Calculated properties

formula; space group; system; theory; remark; result
Ga2O3 with an amorphous structure; -; "O atom (neighbours Ga at 1.88 Å (which has 4 O), Ga at 1.93 Å (4 O), Ga at 1.94 Å (5 O); 2.36 Å from the defect) at an O vacancy (charge 0; the missing O was bonded to 3 Ga; nearest metals Ga at 1.5 Å, Ga at 1.6 Å, Ga at 2.1 Å, Ga at 3.2 Å and Ga at 3.4 Å)"; LAK on r2SCAN geometries; "such values missed their lab check; a learned potential made the glass"; "quadrupole coupling C_Q of ¹⁷O 4.89 MHz; field-gradient asymmetry η 0.23"
α-cristobalite SiO2(101) with 4.9 single silanols per nm²; -; "band of the antisymmetric Hf-Cl stretch of Cl bonded to Hf (mixed with the skeletal bend at Hf bonded to two Cl and three O; 2 modes per cell) at the reacting site after the step O-HfCl3* + iPrOH → O-HfCl2(OiPr)* + HCl (earlier: HfCl4 binds at O-H and loses Cl as HCl), 1.6 nm² cell"; DFT-PBEsol; "such values missed their lab check in r2SCAN+rVV10; another conformer than in r2SCAN+rVV10; the product may have lower forms; less sure, as it couples to atoms that were held"; harmonic wavenumber (intensity-weighted mean) 327 cm-1
a regular Si-O bond near the interface of Si4O5N2 on Si(001); -; 1.4 Å into the amorphous Si4O5N2 from interface 1, total charge 0, reaction: among the atoms of Si-O + HF, a step that breaks F-H and forms Si-F and O-H; DFT-HSE06; "one path at one site in one model; not checked against measurements"; reaction energy (final less initial state) 0.59 eV
alpha-aluminum(III) oxide; R-3c; Ca dopant on an Al site complexed with a Si dopant on an Al site, charge +2, spin 1, about C1 symmetry, nucleus: O with 4 Al at 1.87 to 2.20 Å and 1 O at 2.15 Å, with the most spin; DFT-HSE06; -; "principal ¹⁷O hyperfine value (smallest in size) 16.1 MHz; principal ¹⁷O hyperfine value (middle in size) 16.2 MHz; principal ¹⁷O hyperfine value (largest in size) -116 MHz; core-polarization part of the isotropic ¹⁷O hyperfine coupling 37.1 MHz"
excess Ru atom in non-crystalline GeSe; -; charge +2, mean over cells' lowest sites; DFT-r2SCAN; a learned potential made the glass; "Bader charge of Ru 0.00 e; net spin moment 0.0 μB"
monolayer Ga2SeTe2 in the α-In2Se3 structure with atomic sequence Se–Ga–Te–Ga–Te from bottom to top; -; relaxed from a polar start, fourfold metal below and sixfold above; HSE06 on r2SCAN+rVV10 geometries; "not checked against measurements; rough, as the gap is nearly or fully closed; the polar form is unstable; another form is lower than the polar one"; "valence band maximum relative to the vacuum above (at 0.26 of the way from Γ to M) -5.266 eV; conduction band minimum relative to the vacuum above (at Γ) -5.122 eV"
Re substituted at the Ir position in non-crystalline Ir45Ta55; -; mean over sites; RPBE on r2SCAN geometries; "not checked against measurements; a learned potential made the glass; only 2 sites gave a value; sites were chosen for an easy hop of the host's atom"; "binding energy to a neighbouring Ir vacancy (positive if they attract) -0.06 eV; barrier to hop into a neighbouring Ir vacancy 0.94 eV"
CHCCHCHCHC* → CCHCHCHCC* + H* on Al/Ru-terminated RuAl(110); -; -; optB88-vdW//rev-vdW-DF2; not checked against measurements; reaction energy (each species adsorbed separately) 0.23 eV
platinum dialuminide; Fm-3m; fluorite-type structure, in uniaxial strain normal to (100), lateral lattice held; DFT-r2SCAN; -; "strain energy (at 18% tensile strain) 245.2 meV/atom; strain energy (at 21% tensile strain) 320.1 meV/atom; strain energy (at 24% tensile strain) 401.5 meV/atom"
polar orthorhombic (Pca21) ZrO2 with Mg on 6.25% of the cation sites and compensating vacancies on 3.12% of the O sites; -; clamped to the polar phase's (001) plane at 0% biaxial strain, in its own lowest orientation, one quasi-random Zr30Mg2O62 cell; HSE06 on r2SCAN+rVV10 geometries; "not checked against measurements; the best-oriented polar phase is strongly distorted"; calculated band gap (counting any defect levels) 5.4 eV
monoclinic HfO2(001)/amorphous SiO2 stack; -; "O atom (bonded to 4 Hf at 2.11 to 2.36 Å; 2.3 Å from the defect's centre; 5.2 Å into the monoclinic HfO2 from the interface) at an O vacancy (charge +1; spin moment 1 μB; 5.9 Å into the monoclinic HfO2 from the interface) in a stack"; HSE06 ΔSCF; "atoms' shifts narrowly missed their lab check; one small model of the interface; the mean of any spin-split line"; core-level O 1s binding-energy shift (relative to the same atom without the defect) 0.48 eV
indium zinc oxide (amorphous, 1 In per 3 Zn); -; "O atom (neighbours Zn at 1.91 Å (which has 3 O), In at 2.11 Å (6 O), Zn at 2.13 Å (4 O), Zn at 2.18 Å (4 O); 2.73 Å from the defect) at an O vacancy (charge +2; the missing O was bonded to 4 Zn; nearest metals Zn at 1.5 Å, Zn at 1.9 Å, Zn at 2.8 Å, Zn at 2.9 Å and Zn at 3.0 Å)"; HSE06 on r2SCAN geometries; "such values missed their lab check; a learned potential made the glass; includes a lasting rearrangement of the glass"; "quadrupole coupling C_Q of ¹⁷O -1.77 MHz; field-gradient asymmetry η 0.70"
SiO2 on Si(001); -; Si dangling bond (backed by three Si, a centre of the Pb family) near the interface, 0.9 Å into the Si from interface 1, total charge 0, reaction: Si-F + H2O → Si-OH + HF; DFT-r2SCAN; "one path at one site in one model; the products have a lower arrangement; not checked against measurements"; reverse barrier 0.82 eV
P at the Σ13 (320)[001] symmetric tilt grain boundary in fcc Cu; -; one solute atom per 0.69 nm²; DFT-r2SCAN; only its sign was checked against measurements; "Rice-Wang change in the work of separation per solute atom (negative if embrittling) (solute at its most stable site on either fracture surface) -0.79 eV; change in the work of separation per area (solute at its most stable site on either fracture surface) -0.18 J/m²"
4H-carborundum; -; Mg dopant on a Si site complexed with a Sc dopant on a Si site, 4H polytype, charge 0, spin 3/2, on the hexagonal site of Si and the quasi-cubic site of Si, about Cs symmetry, nucleus: Si with 4 C at 1.82 to 1.89 Å, 1.82 Å from the atom with the most spin, mean of 2 alike; DFT-HSE06; the ground state is unsure; "net spin on the atom (in its Voronoi cell) 0.005 electrons; net s spin on the atom (in its PAW sphere) -0.003 electrons; net p spin on the atom (in its PAW sphere) -0.008 electrons; net d spin on the atom (in its PAW sphere) 0.011 electrons"
Ca at the coincidence interface of Cu(111) with Ru(0001); -; substituting for Cu 3.2 Å from the interface plane, one solute atom per 0.72 nm², matched at 13:12 surface cells, rotated by 16.1°, Ru strained by -2.7% and -2.7%; DFT-r2SCAN; "not checked against measurements; an idealized interface, with no sites tried inside the Ru"; segregation energy from a substitutional site in bulk Cu (negative if bound) -0.09 eV
HfZrO4; Pc; N on O's site next to Si on Hf's site, polar orthorhombic phase, Hf and Zr in alternate (001) planes, charge +3, at a 3-fold site of O, C1 symmetry, local vibrational mode: the 2nd highest of 2; RPBE at r2SCAN's lattice; its lab check passed, but had no case like this; harmonic wavenumber 816 cm-1
Si0.5Ge0.5 (100) (2×1) dimer-reconstructed surface, one H per dimer atom, with 3.3 extra O/nm²; -; recoil ejection of O from the surface, kick along the outward normal to the O atom, which has 2 O-Si bonds to the surface and lies 1.36 Å below the highest atom, 1.22 nm² cell at 0 K; DFT-r2SCAN; on a coarse k-mesh that may miss the band edges; calculated band gap of the slab (before the kick) 1.84 eV
the aqueous equilibrium [Ru(C2H3O2)(H2O)5]⁺ + C2H3O2⁻ ⇌ [Ru(C2H3O2)2(H2O)4] + H2O; -; ligand, in any protonation state: acetate; ωB97M-V/SMD//B3LYP-D4 with no outer waters; "this method missed its lab check; the method's mean absolute error on like measurements is 9.3 log units"; "log10 of the binding constant at 25 °C 7.6; standard Gibbs energy of reaction at 25 °C -43.5 kJ/mol"
a-Si3N4 with 4.3 NH2/nm² and 4.3 NH/nm²; -; "etch step (*N)SiF3 + HCl(g) → *NH + SiClF3(g) (HCl breaking the last Si-N back bond; once the site has reacted with 2 HF), at the Si that starts bonded to F at 1.57, F at 1.58, F at 1.59 and N at 1.68 Å, whose 1.68 Å bond breaks, 1.16 nm² cell"; HSE06-D3(BJ)//r2SCAN+rVV10; "one patch of a glass that a learned potential made; one site of one small amorphous model; the reference surface relaxed to a lower form; the surface is metastable, as it has a lower form"; "calculated gap of the thin slab with its surface states (before the step) 4.88 eV; highest occupied level of the slab (before the step, relative to vacuum) -5.74 eV; lowest unoccupied level of the slab (before the step, relative to vacuum) -0.86 eV"
a shorted capacitor of wurtzite Al0.67Sc0.33N (0001) between Ti-ended TiN(111) electrodes; -; 8 cation planes thick, ordered alloy with zigzag chains of the rarer cation, rock-salt TiN strained to fit the film, single domain, with Si in place of all the outermost cations at its top interface, at the bottom electrode; LDA on r2SCAN+rVV10 geometries; "the same calculation in r2SCAN+rVV10 missed its lab check; the electrode is strained by up to 5.6%; an interface reacted; carriers spilled into the film in r2SCAN+rVV10, so barriers and fields reflect a pinned band edge, not the interface; includes any change in the interface's bonding"; change in the electron barrier on polarization switching (pointing away from the electrode minus toward it) -1.11 eV
TiN(111)–Hf0.5Zr0.5O2–TiN(111) sandwich structure with Hf0.5Zr0.5O2 in the orthorhombic phase; -; "N atom (bonded to 4 Ti at 1.85 to 2.42 Å; 2.2 Å from the defect's centre; 0.4 Å into the electrode from the electrode's outer plane that the polarization points towards) at interstitial O (2.6 Å into the electrode from the electrode's outer plane that the polarization points towards) in a stack"; PBEsol ΔSCF on r2SCAN geometries; "atoms' shifts narrowly missed their lab check; one small model of the interface; a lower structure may be missing; the stack's own moments are left out"; "core-level N 1s binding-energy shift (relative to the same atom without the defect) -1.08 eV; initial-state part of the N 1s shift (relative to the same atom without the defect) -0.78 eV; final-state (screening) part of the N 1s shift (relative to the same atom without the defect) -0.30 eV"
reaction of RhCl2I with HI to form RhClI2 and HCl in the gas phase; -; -; PBE0-D3(BJ)//ωB97X-D3(BJ); "the same calculation in ωB97M-V missed its lab check on transition metals' reaction enthalpies; a ground state's spin is unsure"; reaction enthalpy at 298 K -35.4 kJ/mol
indium zinc oxide (amorphous, 2 In per 1 Zn); -; "O atom (bonded to 3 In and 1 Zn; 2.81 Å from the defect) at interstitial H (charge -1; as a hydroxyl; nearest metals Zn at 2.4 Å, In at 2.5 Å, Zn at 2.8 Å, Zn at 2.8 Å and Zn at 2.9 Å)"; LAK on r2SCAN geometries; "such values missed their lab check; a learned potential made the glass; it may ionize in a larger cell; metals trap two of the electrons, and in HSE06 such forms are almost never as stable as charge +1; includes a lasting rearrangement of the glass; the sign means little, as η is near 1"; quadrupole coupling C_Q of ¹⁷O -1.68 MHz